DFT results

## Te₅Se(100) (P2, monoclinic), 11.6-Å-thick slab
DFT-PBE results
electron affinity: 4.7 eV

## GaAl₅P₆ (Pm, monoclinic), neutral native aluminum interstitial, relative to the pure elements, supercell of 24 atoms
DFT-PBEsol results
defect formation enthalpy ΔH_f: 3.1 eV